Calculated properties

Formula; System; Functional; Remark; Result
clean (111) facet of Cu; reaction Co(CO)3(NO) → O* + C3CoNO3*, supercell area of 0.88 nm²; optB88-vdW//r2SCAN+rVV10; not checked against measurements; annealed-surface reaction energy, separated reactants to adsorbed products -1.26 eV
reaction Ru(C6H6)(chd)* → Ru(chd)* + C6H6* on Ru(0001) precovered with 7.5 O per nm²; 1.59 nm² cell, chd: 1,3-cyclohexadiene; optB88-vdW//rev-vdW-DF2; "the same calculation in rev-vdW-DF2 missed its lab check on clean surfaces' barriers; the clean surface's value is doubtful; DFT didn't follow the whole path; the saddle is mainly another motion than the bond's breaking"; transition-state energy relative to that on the clean surface, both referenced to the gas phase 0.31 eV
electron-impact cracking of CF2Cl gas to CF2⁺ + Cl + 2e⁻; -; r2SCAN-D4//ωB97X-D3(BJ); not checked against measurements; thermodynamic threshold (T = 0 K) 13.48 eV
amorphous InGaZnO4 with 6.9 OH per nm²; "surface Ga atom (bonded to 3 O, and to O of the adsorbate; 1.3 Å below the adsorbate-free surface's top heavy atom) beside intact adsorbed CO2, coverage 0.86 per nm²"; r2SCAN ΔSCF on r2SCAN+rVV10 geometries; "its lab check passed, but had no case like this; one small patch, and a learned potential made the glass; the surface is metastable, as it has a lower form; at best metastable, as a reacted form is lower; a bond of the surface opens"; "EB(Ga 2p3/2) − EB(substrate Ga 2p3/2) 0.73 eV; initial-state contribution to the Ga 2p3/2 core-level shift relative to the substrate peak 0.26 eV; final-state (screening) contribution to the Ga 2p3/2 binding energy shift from the substrate line 0.47 eV"
m-HfO2 (010) slab in vacuum (P21/c, 6 cation layers); with 1 adsorbed NH3 per face in a 26 Å² surface unit cell; one-shot HSE06 on r2SCAN+rVV10 orbitals and geometries; "not checked against measurements; sensitive to the arrangement of H; the k-mesh can miss a band edge"; "IP (average of both sides) 7.00 eV; electron affinity χ (two-surface average) 1.45 eV; computed band-gap energy (counting any surface states) 5.56 eV"
rearranged form of amorphous Si3N4 with F and NH; recoil ejection of NH from the surface, kick along the outward normal to the group NH as a whole, which has 2 N-Si bonds to the surface and whose N lies 0.68 Å below the highest atom, 1.16 nm² cell at 0 K, one trajectory after a recoil of 8.585 eV; r2SCAN molecular dynamics; a learned potential made the glass; "NH height at 5.41 fs relative to its initial position 0.53 Å; NH height at 12.38 fs relative to its initial position 1.03 Å; NH height at 25.77 fs relative to its initial position 1.54 Å; NH height at 45.09 fs relative to its initial position 2.02 Å; NH height at 74.13 fs relative to its initial position 2.52 Å; NH height at 109.61 fs relative to its initial position 3.01 Å"
zinc-blende silicon carbide; point defect Cd_C, charge state +1, 3 unpaired electrons, free-carrier scattering neglected, defect concentration 1 × 10²⁰ cm⁻³; r2SCAN + T-matrix and Boltzmann transport; "this method missed its lab check on dopants that give free carriers; the defect's scattering is probably a little low; leaves out scattering by the defect's spin or reorientation"; "mean defect scattering rate of 2 THz phonons 4.7 ns⁻¹; mean defect scattering rate of 3 THz phonons 570 ns⁻¹; mean defect scattering rate of 4 THz phonons 26 ns⁻¹; mean defect scattering rate of 6 THz phonons 42 ns⁻¹; mean defect scattering rate of 8 THz phonons 140 ns⁻¹; mean defect scattering rate of 12 THz phonons 140 ns⁻¹"
polar orthorhombic (Pca21) ZrO2; (001) layer biaxially strained by -1%; r2SCAN+rVV10; -; "effective CN of Zr 6.8; average bond length of Zr 2.139 Å; effective CN of O 3.4; average bond length of O 2.137 Å"